Simulation summary

gaseous ZrCl4(PMe3)⁻ (doublet, anion of: tetrachloro(trimethylphosphine)zirconium) was studied in ωB97X-D3(BJ), where its largest Cl-Zr-P angle equals 172 degrees.